Simulation summary

compound; space group; case; method; remark; result
CaLa2TiO6; R3; -; GGA-PBEsol; -; "softest optical mode frequency at q = 0 (negative if unstable) 88.30 cm-1; mean clamped-ion dielectric constant 5.115; mean long-wavelength refractive index 2.262; birefringence (n_e − n_o) -0.077"
CdMg3ZnS2Te3; Cm; -0.8% biaxial strain in the (001) plane; GGA-PBEsol; doubtful; "mean clamped-ion dielectric constant 6.223; mean long-wavelength refractive index 2.495"
Mn2CoSn; F-43m; -1% biaxial strain in the (111) plane; MACE-MPA-0 (machine-learned potential); without LO-TO splitting; highest-frequency Γ mode without LO–TO splitting 217 cm-1
PtAlGe; F-43m; in the PtAlSn lattice; GGA-PBEsol; without LO-TO splitting; highest-frequency Γ mode without LO–TO splitting 197 cm-1
Cs2CaCd2S4; C2/m; -; HISS+SOC; -; theoretical bandgap energy 3.46 eV
RbAgS; P-6m2; -; r²SCAN; -; "cell length a 4.373 angstrom; c-axis length 4.911 angstrom; mass per unit volume 4.602 g cm⁻³; average nearest-neighbor distance 2.857 angstrom"
IrO2; P42/mnm; -; SCAN; -; DOS near E_F (about ±0.2 eV) 0.472 states/eV per atom
Ca3Zn; P-6m2; -; r2SCAN+D3(BJ); doubtful; mean carrier speed at the Fermi energy 3.000 10⁵ m/s
Sr2LaRu3O9; P-3m1; -; r²SCAN; -; net magnetization 0.34 μB/atom
Sr3AsBi; Pmmn; -; r²SCAN; -; theoretical smallest valence-to-conduction band gap at the same k-point 1.188 eV
ordered Sn0.75Ge0.25Se; Pm; -; DD-r2SCANH; -; theoretical bandgap energy 1.02 eV
BaPbC4N4S4; C2; -; SevenNet-l3i5 (machine-learned potential); without LO-TO splitting; highest-frequency Γ mode without LO–TO splitting 2048 cm-1